{"formula": "methylated amorphous SiO2 with 2.8 × 10¹⁴ Si-CH3/cm² and 1.4 × 10¹⁴ OH/cm² (SiOCH model)", "case": "reaction aniline → NHPh* + H* (by N-H scission, opening one of the surface's Si-O bonds), 1.45 nm² of surface per supercell", "xc": "r2SCAN+rVV10", "remark": "one patch of a glass that a learned potential made; the slab may have a lower form", "d(H–O) of the new bond in the product [Å]": 0.97, "d(N–Si) of the new bond in the product [Å]": 1.70}
{"formula": "scandium-doped Hf0.5Zr0.5O2 in the polar Pca2_1 phase, Sc on 6.25% of cation sites with compensating V_O on 1.56% of O sites", "case": "coherently strained (001) film, -1% biaxial, disorder represented by one Hf15Zr15Sc2O63 quasirandom cell, single ferroelectric domain, 1-axis long, 3-axis parallel to the fluorite-referenced polarization", "xc": "LDA", "remark": "not checked against measurements", "elastic tensor component C44 [GPa]": 85, "elastic tensor component C55 [GPa]": 94, "elastic tensor component C66 [GPa]": 132}
{"formula": "amorphous HfO2 surface with an OH density of 6.7 nm⁻²", "case": "reaction C2H5* → C2H4 + H* at a full inhibitor layer of iodoethane (bound by EtI → C2H5* + I*; 1.7 per nm²), 1.19 nm² of surface per supercell", "xc": "transition-state theory on HSE06-D3(BJ)//r2SCAN+rVV10", "remark": "r2SCAN+rVV10 missed its lab check on layers' densities and losses; one patch of a glass that a learned potential made", "Arrhenius activation energy Ea,f of the forward step, T = 250 °C [eV]": 2.14, "lg(k_forward/s⁻¹) at 250 °C": -7.6, "log10 of the rate constant of the reverse reaction in s⁻¹ at 250 °C": 1.3, "Arrhenius activation energy for product desorption into the gas phase at 250 °C [eV]": 0.45, "lg(k_des/s⁻¹) for gaseous product desorption, T = 250 °C": 10.8}
{"formula": "clean (110)-oriented RuAl surface", "case": "surface Ru atom (bonded to 6 Al and 4 Ru, and to F and Ta of the adsorbate; 0.1 Å above the adsorbate-free surface's top heavy atom; one of 2 alike) beside intact adsorbed TaF5, adsorbate coverage of 1.00 per nm²", "xc": "PBEsol ΔSCF on r2SCAN+rVV10 geometries", "remark": "its lab check passed, but had no case like this", "ΔEB(Ru 3d5/2) relative to the substrate line [eV]": 0.18}
{"formula": "amorphous In2O3 (a-In2O3)", "case": "O atom (bonded to 4 In; 2.69 Å from the defect) at an O vacancy (charge +2; the missing O was bonded to 4 In; nearest metals In at 2.2 Å, In at 2.4 Å, In at 2.4 Å, In at 2.7 Å and In at 4.0 Å)", "xc": "HSE06 on r2SCAN geometries", "remark": "such values missed their lab check; a learned potential made the glass", "¹⁷O QCC (C_Q) [MHz]": 3.69}
{"formula": "amorphous Ga-Zn oxide (Ga:Zn = 1:2)", "case": "Ga atom (with a share of the trapped electrons; neighbours O at 1.82, 1.89 and 1.89 Å; nearest metal Ga at 2.52 Å; 1.57 Å from the defect) at an O vacancy (charge 0; the missing O was bonded to 2 Ga and 1 Zn; nearest metals Ga at 1.5 Å, Ga at 1.6 Å, Zn at 2.0 Å, Zn at 2.7 Å and Zn at 3.6 Å)", "xc": "r²SCAN", "remark": "a learned potential made the glass", "additional s electron count in the atom's sphere compared with its defect-free value": 0.06}
{"formula": "EtI adsorbed on TiN(111), with a full layer of O in the places of the next N", "case": "non-dissociative adsorption, θ = 1.08 nm⁻²", "xc": "r2SCAN+rVV10", "remark": "an idealized termination", "shortest nonbonded distance from I of the adsorbed species to Ti of the substrate surface [Å]": 4.11, "largest Δd(I-C) on adsorption [Å]": 0.003, "maximum adsorption-induced C–C bond length change [Å]": -0.001, "largest Δd(C-H) on adsorption [Å]": 0.001}
{"formula": "pair of neutral S and Ge atoms in vacuum", "case": "lowest-lying state found, rV(r)/(Z_1Z_2) in atomic units", "xc": "scalar-relativistic r2SCAN", "remark": "not checked against measurements", "ratio of the interatomic potential to the unscreened nuclear Coulomb repulsion at 1.1 Å": 0.00744, "ratio of the interatomic potential to the unscreened nuclear Coulomb repulsion at 1.2 Å": 0.00500, "ratio of the interatomic potential to the unscreened nuclear Coulomb repulsion at 1.3 Å": 0.00309, "ratio of the interatomic potential to the unscreened nuclear Coulomb repulsion at 1.4 Å": 0.00162, "ratio of the interatomic potential to the unscreened nuclear Coulomb repulsion at 1.5 Å": 0.000523, "ratio of the interatomic potential to the unscreened nuclear Coulomb repulsion at 1.6 Å": -0.000270}
{"formula": "the gas-phase ion-pair formation e⁻ + YCl3(SMe2) → YCl2(SMe2)⁺ + Cl⁻ + e⁻", "xc": "r2SCAN-D4//ωB97X-D3(BJ)", "remark": "not checked against measurements", "thermochemical onset at 0 K [eV]": 7.51}
{"formula": "Mo3Si", "sg": "Pm-3n", "case": "antisite disorder, S_LRO = 0.89, versus 1 for the ordered crystal and 0 for random site occupancy, static ions, orientational average", "xc": "r2SCAN + Kubo-Greenwood on PBEsol geometries", "remark": "not checked against measurements", "residual (zero-temperature) resistivity [μΩ cm]": 67.6}
{"formula": "β-Si3N4(0001) surface terminated with 6.0 OH nm⁻² and 6.0 NH nm⁻²", "case": "reaction O-H* + MoF6 → O-MoF5* + HF, 1.50 nm² of surface per supercell", "xc": "rev-vdW-DF2//r2SCAN+rVV10", "remark": "r2SCAN+rVV10 missed its lab check on barriers; the slab has a lower form", "ΔETS (vs. separated reactants) [eV]": 0.61}
{"formula": "Ge(100)-2×1 saturated with one OH and one H per dimer (OH groups aligned on one side of the row)", "case": "band of the Ge-H stretch of GeH bonded to three Ge (one mode per cell) at the reacting site after the step O-H* + MoO2Cl2 → O-MoO2Cl* + HCl, computational cell 1.3 nm² in area", "xc": "r2SCAN+rVV10", "remark": "the product may have lower forms", "harmonic frequency ω [cm^-1]": 2096, "anharmonic frequency (Morse estimate) [cm^-1]": 2017, "ν̃_harm with H replaced by ²H [cm^-1]": 1493}
{"formula": "gas-phase dissociative electron attachment e⁻ + GaMe2(NHMe) → GaMe2 + NHMe⁻", "xc": "CCSD(T)//ωB97X-D3(BJ)", "remark": "not checked against measurements", "thermochemical onset at 0 K [eV]": 3.36}
{"formula": "4H-SiC(000-1) with all other sites capped by H", "case": "reaction CH3* → CH2* + H* (decomposition of an adsorbed fragment; the group's H moves to a surface C atom that is two bonds from its site) at two neighbouring top atoms (C-CH3 and bare C), slab model with a 0.98 nm² lateral cell", "xc": "ωB97M-V//r2SCAN+rVV10 with a CCSD(T) cluster correction", "remark": "r2SCAN+rVV10 missed its lab check on barriers", "forward activation energy [eV]": 1.48, "reverse reaction barrier [eV]": 1.68}
{"formula": "2H-MoS2", "sg": "P63/mmc", "case": "Cl on S's site next to O on S's site, 2H polytype, at the measured lattice, charge +1", "xc": "r²SCAN", "remark": "such values missed their lab check, which had only other elements", "mean initial-state Mo 3d binding energy shift of 3 atoms at 1.8 Å from the defect centre, relative to the pristine crystal [eV]": 0.89, "mean initial-state S 2p binding energy shift of 6 atoms at 3.4 Å from the defect centre, relative to the pristine crystal [eV]": 0.48, "mean initial-state S 2p binding energy shift of 6 atoms at 3.7 Å from the defect centre, relative to the pristine crystal [eV]": 0.45}
{"formula": "gaseous In(SiMe3)Cl2", "case": "name: dichloro(trimethylsilyl)indium", "xc": "ωB97M-V//ωB97X-D3(BJ)", "Cl 3p contribution to the hole orbital after ionisation without geometry relaxation [%]": 34, "Si 3p contribution to the hole orbital after ionisation without geometry relaxation [%]": 27, "In 5s contribution to the hole orbital after ionisation without geometry relaxation [%]": 11, "C 2p contribution to the hole orbital after ionisation without geometry relaxation [%]": 8, "In 5p contribution to the hole orbital after ionisation without geometry relaxation [%]": 8, "H 1s contribution to the hole orbital after ionisation without geometry relaxation [%]": 6}
{"formula": "gallium zinc oxide (amorphous, 2 Ga per 1 Zn)", "case": "Ga atom (neighbours O at 1.80, 1.82 and 1.86 Å; nearest metal Zn at 2.97 Å; 1.78 Å from the defect) at an O vacancy (charge +1; the missing O was bonded to 2 Ga and 1 Zn; nearest metals Ga at 1.7 Å, Ga at 1.8 Å, Zn at 2.2 Å, Zn at 3.0 Å and Ga at 3.0 Å)", "xc": "LAK on r2SCAN geometries", "remark": "not checked against measurements; a learned potential made the glass; the isotropic part lacks core polarization; this form is never the stable one in HSE06", "Ga-69 isotropic HFCC [MHz]": 373, "⁶⁹Ga principal hyperfine coupling (smallest in magnitude) [MHz]": 344, "intermediate-magnitude principal value of the ⁶⁹Ga hyperfine tensor [MHz]": 348, "⁶⁹Ga hyperfine tensor eigenvalue of greatest magnitude [MHz]": 426}
{"formula": "diamond cubic Si", "case": "Pd(Si), lowest-energy structure taken separately for each charge", "xc": "r²SCAN", "relaxation volume in charge state +2 with the Fermi level at the valence band maximum [Å^3]": -0.3, "relaxation volume of the defect with charge +2, electron chemical potential at the CBM [Å^3]": -5.9, "∂E^f/∂ε_biax, (001) plane, tensile ε > 0, q = +2, EF = VBM [meV/%]": 2, "strain derivative of the defect formation energy under uniaxial tension along [110], charge state +2, Fermi level at the VBM [meV/%]": 1}
{"formula": "amorphous In-Ga-Zn oxide (In:Ga:Zn = 1:2:1)", "case": "In atom (bonded to 5 O; 3.61 Å from the defect) at an O vacancy (charge +2; the missing O was bonded to 2 Ga and 1 Zn; nearest metals Zn at 2.2 Å, Ga at 2.3 Å, Ga at 2.6 Å, Zn at 3.3 Å and Zn at 3.5 Å)", "xc": "r²SCAN", "remark": "such values missed their lab check, which had only other elements; a learned potential made the glass", "¹¹⁵In nuclear quadrupole coupling constant (C_Q) [MHz]": 310, "EFG asymmetry parameter η": 0.69}
{"formula": "rocksalt (RS) Al0.75Sc0.25N supercell with 12.5 substitutional Zn atoms per 100 cation sites and 4.17 compensating vacancies per 100 N sites", "case": "relaxed lattice parameters and positions (zero stress), one Al30Sc12Zn6N46 SQS, no configurational averaging", "xc": "r2SCAN+rVV10", "effective coordination number of nitrogen": 5.7, "average bond length of N [Å]": 2.078}
{"formula": "amorphous InGaZnO_x (In/Ga/Zn molar ratio 1/3/2)", "case": "H atom (neighbours Ga at 1.72 Å (which has 3 O), In at 1.83 Å (4 O); nearest O at 2.65 and 2.75 Å) at an O vacancy holding one H (charge -1; as H on metal; the missing O was bonded to 2 In, 1 Ga and 1 Zn; nearest metals Ga at 1.8 Å, In at 1.9 Å, Zn at 2.6 Å, In at 3.0 Å and Ga at 3.6 Å)", "xc": "LAK on r2SCAN geometries", "remark": "such values missed their lab check, which had only other elements; a learned potential made the glass; it may ionize in a larger cell; metals trap two of the electrons, and in HSE06 such forms are almost never as stable as charge +1", "²H quadrupole coupling constant C_Q [MHz]": 0.067, "EFG asymmetry parameter η": 0.35}
{"formula": "HfSiO4", "sg": "I41/amd", "case": "Al on Si's site next to interstitial H, charge 0, C1 symmetry, local vibrational mode: the 3rd highest of 4, a bend or wag of H across its bond to O, in a phonon gap", "xc": "PBEsol at r2SCAN's lattice", "remark": "its lab check passed, but had no case like this", "harmonic frequency ω [cm^-1]": 796}
{"formula": "the gas-phase silylation IrCl3 + Si2H6 → Ir(SiH3)Cl2 + SiH3Cl", "xc": "PW6B95-D3(BJ)//ωB97X-D3(BJ)", "remark": "not checked against measurements; strong spin-orbit coupling is left out", "enthalpy of activation at 298 K (triplet pathway, from separated reactants) [kJ/mol]": -53.6}
{"formula": "otherwise clean Si(001)-2×1", "case": "reaction H* + H* → H2(g) (recombinative desorption) at the two atoms of one dimer (Si-H and Sn-H), 2.36 nm² cell", "xc": "RPBE//r2SCAN+rVV10", "remark": "not checked against measurements; the surface rearranged as it relaxed", "ΔE to the non-interacting products (reaction energy) [eV]": 0.82, "ΔE_rxn (adsorbed products, before desorption) [eV]": 0.84, "energy cost of desorbing the gaseous product from the surface [eV]": -0.02}
{"formula": "clean Al0.25Ga0.75N(10-10)", "case": "reaction NH3(g) → NH2* + H* (dissociative adsorption; NH2 goes to the Ga atom and H to the N atom) at two bonded surface atoms (bare Ga and bare N), 1.29 nm² cell", "xc": "RPBE//r2SCAN+rVV10", "remark": "not checked against measurements; one random arrangement of the alloy; the adsorbed state is at another site", "adsorption energy before reaction (negative if bound) [eV]": -1.41}
{"formula": "Si3≡C• dangling bond near the SiO2/4H-SiC polar-face interfaces, model 4", "case": "0.8 Å into the 4H-SiC from interface 2, the C face, (000-1), of 4H-SiC against SiO2, total charge 0, reaction: C• + H2 → C-H + H", "xc": "r²SCAN", "remark": "one path at one site in one model; the reactants have a lower arrangement; the products have a lower arrangement; only H's modes are counted; the same calculation in HSE06 missed its lab check", "zero-point vibrational energy (ZPVE) correction to the forward barrier height, with H [eV]": -0.129, "forward-barrier shift from zero-point motion with deuterium [eV]": -0.091, "zero-point vibrational energy correction to the reverse activation barrier, ordinary hydrogen (¹H) [eV]": -0.080, "ZPE(transition state) − ZPE(final state) for deuterium [eV]": -0.056, "ΔZPE of reaction for H [eV]": -0.049, "ZPE correction to ΔE_rxn with D in place of H [eV]": -0.035}
{"formula": "the aqueous cleavage of the Si-N bond of SiH(NH2)2-NHSiH3 (a cluster model of hydrogen-rich nitride or polysilazane) by OH⁻", "case": "3 further explicit waters, etchant at 1 mol/L, associative path", "xc": "r2SCAN-D4/SMD//B3LYP-D4", "remark": "this method missed its lab check; the change with temperature is unreliable; ωB97M-V's Si-N barriers are far below those from measured etch rates", "log10 of the per-bond transition state theory rate in s⁻¹ at 80 °C in 1 M etchant": 3.7}
{"formula": "one Sb atom on a free-standing h-BN sheet, one layer thick, with a 21.8° grain boundary built from 5-7 dislocation cores with B-B bonds", "case": "adsorption site on approach from below", "xc": "r2SCAN+rVV10", "Bader charge of Sb [e]": 0.10, "site-projected moment of Sb (Hirshfeld scheme) [Bohr magnetons]": 0.86, "net magnetic moment (spin) [Bohr magnetons]": 1, "nearest-neighbour Sb–B distance [Å]": 2.27}
{"formula": "pristine Ru(0001)", "case": "reaction Ti(NMe2)4 → C8H23N4Ti* + H* (by C-H scission; Ti(NMe2)4 = tetrakis(dimethylamido)titanium) at a full inhibitor layer of acetylacetone (enol) (bound by Hacac → C5H7O2* + ½ H2; 2.5 per nm²), less one molecule per cell,, lateral cell area 1.57 nm², under 10 Pa of gas", "xc": "transition-state theory on r2SCAN+rVV10", "remark": "not checked against measurements; assumes that the H is carried off; with estimated vibrations", "log10 of the net turnover frequency in s⁻¹ at 150 °C, neglecting competing reactions": 0.2, "log10 of the net turnover frequency in s⁻¹ at 250 °C, neglecting competing reactions": -1.1, "log10 of the net turnover frequency in s⁻¹ at 350 °C, neglecting competing reactions": -2.0}
{"formula": "Re", "sg": "P63/mmc", "case": "Sn on Re's site at the I2 stacking fault on (0001)", "xc": "r²SCAN", "remark": "this method missed its lab check; the reference site may not be converged", "change in fault energy per 1% of sites, estimated for a dilute random solid solution [mJ/m²]": 0.8}
{"formula": "InGaZnO4", "sg": "P2/m", "case": "Sn(In)–V(Ga), ordered cation sublattice, most stable configuration taken separately for each charge state", "xc": "HSE", "remark": "the supercell may bias an open shell's anisotropy; not checked against measurements", "formation enthalpy change ΔHf of the defect (q = -1, EF = E_VBM) at -1.5% hydrostatic volumetric strain [meV]": 37, "formation enthalpy change ΔHf of the defect (q = -1, EF = E_VBM) at +1.5% hydrostatic volumetric strain [meV]": -73, "formation energy at -2% (001) biaxial strain relative to the unstrained crystal, charge state -1, Fermi level at the valence band maximum [meV]": 127, "formation energy at +2% (001) biaxial strain relative to the unstrained crystal, charge state -1, Fermi level at the valence band maximum [meV]": -204, "change in defect formation energy at -1% strain under uniaxial stress along [100], charge state -1, Fermi level at the VBM [meV]": 7, "change in defect formation energy at +1% strain under uniaxial stress along [100], charge state -1, Fermi level at the VBM [meV]": -13}
{"formula": "one Se atom on free-standing monolayer h-BN with a divacancy", "xc": "rev-vdW-DF2 on r2SCAN+rVV10 geometries", "remark": "r2SCAN+rVV10 missed the one such barrier measured; bonds of the sheet break open; partly strain, at r2SCAN+rVV10's lattice constant", "energy of the membrane-crossing transition state relative to the separated atom and sheet [eV]": -5.23, "energy relative to an adatom on the pristine sheet (at the transition state for passing through) [eV]": -4.56}